Simulation summary

SnAgLu in P6_3mc
functional: DFT (r2SCAN)
average volume per atom: 22.8 A^3/atom

TiZrB4 in Cmmm
functional: DFT (r2SCAN)
average volume per atom: 9.8 A^3/atom

Cs3AsS3 in P2_13
functional: HSEsol
total magnetic moment per atom: 0.00 Bohr magnetons per atom

TcMnO3 in R3c
functional: r²SCAN+U+rVV10 fit to orders, mean field
MFA antiferromagnetic transition temperature T_N by energy-mapping analysis: 685 K

CdTlI3 in R3c
functional: r²SCAN with spin-orbit coupling
r2SCAN+SOC band gap: 1.19 eV

Mg2P2Se6 in R-3
functional: DFT (r2SCAN)
mass per unit volume: 3.86 g cm⁻³
signed distance to the hull of all other phases (positive above): -97 meV per atom
cohesive energy (E_coh): 3.27 eV atom⁻¹

NbCsTeO6 in Imma
functional: DFT (r2SCAN)
theoretical band gap: 3.05 eV

CrRuSbO6 in P42nm
functional: DFT (r2SCAN)
mass per unit volume: 6.39 g cm⁻³
signed distance to the hull of all other phases (positive above): 2 meV per atom
cohesive energy (E_coh): 4.96 eV atom⁻¹

CrMnCsF6 in Imma
functional: r²SCAN+U
mass per unit volume: 4.01 g cm⁻³
signed distance to the hull of all other phases (positive above): -25 meV per atom
expt.: CrMnCsF6 (cubic, Fd-3m): density 4.086 g/cm³ (X-ray density)

Sr2PaCmO6 in P2_1/c
functional: hybrid DFT (HSE06)
theoretical E_g^dir: 4.67 eV

Mn4BaKP4 in P4/mmm, double counting: fixed, kelvin: 600
functional: PBEsol+DMFT at 600 K with a fixed double counting
magnetic-ion character at the poorer band edge in DMFT, set to 0 if gapless or if a wide band determines the gap: 0.0 %

EuLiAs in Pnma
functional: DFT (r2SCAN)
largest atomic magnetic moment: 6.86 μ_B
saturation magnetic polarisation J_s: 1.24 T
unsigned degree of spin polarisation at E_F: 100 %
magnetic energy difference ΔE = E_other − E_FM (lowest-energy other order): 15 meV per magnetic atom